Simulation summary

[revTPSS] MgCd3Se3Te (P3m1), Br substituting for Se (site 3 of 3), 1 in 12: theoretical largest Eg near the Fermi energy = 0.404 eV, theoretical gap between the highest occupied and lowest unoccupied levels = 0.000 eV
[r2SCAN] (010)-oriented monoclinic YNiZn3 surface (P21/m), slab thickness = 8.0 Å: average nearest-neighbour interatomic distance = 2.484 Å, slab thickness between the outermost nuclei = 6.224 Å, minimum distance between any two atoms = 2.397 Å
[BEEF-vdW] orthorhombic Hf3Ti2C2N3 (Imm2), neutral missing Hf atom (V_Hf) (site 3 of 3), 50 atoms per supercell: near-Fermi-level density of states (DOS, window half-width ≈ 0.4 eV) = 0.247 states/eV per atom
[HSE06] monoclinic RbK3Au2P2 (Pm), Sr-on-K substitution (Sr_K) (site 2 of 3), substituted fraction x = 1/12 (remark: doubtful: it includes the strain energy of another functional's geometry): ΔE_sub = 0.43 eV
[r²SCAN+rVV10] epsilon-GaSe, B-on-Se substitution (B_Se) (site 1 of 2), substituted fraction x = 1/16: largest on-site spin moment = 0.066 Bohr magnetons
[r2SCAN] trigonal Yb2CN2O2 (P-3m1), S-on-N substitution (S_N), substituted fraction x = 1/8 (remark: doubtful): ΔE_sub = 0.17 eV
[HSE06] InGa3Al3Sb7 (Imm2), neutral Ga interstitial, 28-atom cell, from the pure elements (remark: doubtful: it includes the strain energy of another functional's geometry): E_f = 1.95 eV
[r2SCAN] cubic Mg2VO4 (Fd-3m), Cr-on-Mg substitution (Cr_Mg), substituted fraction x = 1/16 (remark: doubtful: the run may have ended in a false, metastable or unconverged electronic or spin state): near-Fermi-level density of states (DOS, window half-width ≈ 0.4 eV) = 0.290 states/eV per atom
[HSE06] (001)-oriented tetragonal YScN2 surface (I41/amd), slab thickness = 7.0 Å: theoretical minimum direct energy gap = 1.331 eV
[SOGGA] (100)-oriented monoclinic SrTcO3 surface (C2/m), slab thickness = 6.1 Å: electron affinity = 2.38 eV
[LDA] trigonal Ag8Cu (P-31m): theoretical energy gap = 0.00 eV
[r²SCAN+SOC] Zr5SnSb2 (C2/c): near-Fermi-level density of states (DOS, window half-width ≈ 0.4 eV) = 0.723 states/eV per atom